Calculated properties

compound  symmetry  system  method  work function Φ [eV]
La2RuSi  R3m  (11-20) surface, 4.2 Å film  r²SCAN+SOC  3.3
LiTaIrAl  F-43m  (110) surface, 19.4 Å film  vdW-DF-C09  3.4
V4MoIr5  P4/mmm  (101) surface, 5.4 Å film  HSE06  4.5
Pt$_{4}$NiCu$_{4}$  -  (001)-oriented slab, ~7 Å thick, indexed on the ordered crystal's axes, outermost Cu replaced by Au  r2SCAN  5.4
NiNbGe2  P4/nmm  (101) surface, 10.1 Å film  PBEsol  4.8
(100)-oriented tetragonal In$_{4}$SbTe$_{3}$ surface  I4/mmm, No. 139  6.1 Å slab  r2SCAN  4.5
(10$\bar{1}$0)-oriented hexagonal SrLa$_{2}$Cu$_{6}$ surface  P6/mmm, No. 191  19.1 Å slab  AM05  2.9
Ag2Cu7Al3  Imm2  (010) surface, 5.5 Å film  HSE06  4.3